Formula; Symmetry; Case; Functional; Remark; Result
a-InGaZnO (In:Ga:Zn = 5:1:6); -; O atom (bonded to 2 In and 2 Zn at 2.04 to 2.24 Å), defect-free, melt-quenched sample 5; r2SCAN with semicore states; "such values missed their lab check; a learned potential made the glass"; quadrupole coupling C_Q of ¹⁷O -2.36 MHz
Co in place of Ru at the Σ = 7 (321) symmetric tilt grain boundary (tilt axis [-111]) in CsCl-type RuAl; -; solute on the Ru site 2.1 Å away from the interface plane, boundary area of 1.00 nm² per solute atom; r²SCAN; not checked against measurements; segregation energy from a substitutional site in bulk RuAl (negative if bound) -0.25 eV
α-quartz SiO2(0001) with 9.7 OH per nm², all in geminal Si(OH)2 pairs; -; "etch step (*O)SiF3 + HF(g) + NH3(g) → *OH + NH3(g) + SiF4(g) (HF breaking the last Si-O back bond, with NH3 as the proton's relay; once the site has reacted with 1 HF), 1.44 nm² supercell"; transition-state theory on HSE06-D3(BJ)//r2SCAN+rVV10; "r2SCAN+rVV10 missed its lab check on barriers; a barrierless path may exist; a lower path may exist; the products lie above the transition state"; "log10 of the rate constant of crossing the barrier in s⁻¹ (from an intermediate, 25 °C) -10.2; log10 of the rate constant of crossing the barrier in s⁻¹ (from an intermediate, 250 °C) 0.2; log10 of the rate constant of crossing the barrier in s⁻¹ (from an intermediate, 600 °C) 5.8"
In-Ga-O in the amorphous phase (In:Ga at. ratio 1:2); -; "H atom (neighbours Ga at 1.57 Å (which has 3 O), In at 2.18 Å (3 O); nearest O at 2.73 and 2.74 Å) at an O vacancy holding one H (charge -1; as H on metal; the missing O was bonded to 1 In and 2 Ga; nearest metals Ga at 1.8 Å, In at 2.1 Å, Ga at 2.4 Å, In at 3.0 Å and Ga at 3.6 Å)"; HSE06 on r2SCAN geometries; "such values missed their lab check, which had only other elements; a learned potential made the glass; it may ionize in a larger cell; metals trap two of the electrons, and in HSE06 such forms are almost never as stable as charge +1"; "quadrupole coupling C_Q of ²H 0.075 MHz; field-gradient asymmetry η 0.18"
hydroxylated monoclinic HfO2(-111) with terminal and bridging OH densities of 2.3 and 2.3 nm⁻² respectively; -; band of the antisymmetric C-H stretch of CH2 bonded to two C (one mode per cell) at the reacting site after the step O-H* + Ru(EtCp)(dmpd) → O-Ru(EtCp)* + Hdmpd (dmpd = 2,4-dimethylpentadienyl), 1.3 nm² surface cell; rev-vdW-DF2; "such values missed their lab check in r2SCAN+rVV10; the product may have lower forms"; harmonic wavenumber 2953 cm-1
ZrC; Fm-3m; Ti migration by the vacancy mechanism, on Zr's site, paired with a vacancy of Zr, rich limits set by the pure elements or spontaneous vacancies, ignoring other compounds; PBEsol on r2SCAN geometries; "the same calculation in r2SCAN missed its lab check; a lower path may be missing; diffusion in real samples may be far faster"; "activation energy of diffusion with equilibrium vacancies (Zr-rich) 12.06 eV; activation energy of diffusion with equilibrium vacancies (C-rich) 11.09 eV"
free-standing (-111) slab of monoclinic (P21/c) ZrO2 with 6 cation layers; -; 2×1 cell, bare, 2 Y on Zr sites and 1 O vacancy per 89 Å² cell, dopants in the outermost cation layer; one-shot HSE06 on r2SCAN+rVV10 orbitals and geometries; the same calculation in r2SCAN+rVV10 missed its lab check; segregation energy from the film's middle (negative if favorable) -1.044 eV per Y
reaction WOCl4(g) + CH3OH(g) → W(s) + CO(g) + 1/2 O2(g) + 4 HCl(g); -; -; CCSD(T) with measured sublimation enthalpies; -; reaction enthalpy at 298 K 4.04 eV